Formula, System, Method, Remark, C_Q (e²qQ/h) of ¹¹⁵In [MHz]
amorphous InGaZnO4, "In atom (bonded to 5 O; 3.49 Å from the defect) at interstitial H (charge -1; as H on metal; nearest metals Zn at 1.7 Å, Zn at 1.7 Å, Ga at 2.8 Å, Zn at 3.4 Å and Ga at 3.5 Å)", HSE06 on r²SCAN geometries, "such values missed their lab check, which had only other elements; a learned potential made the glass; usually not the lowest form at this charge; includes a lasting rearrangement of the glass", 282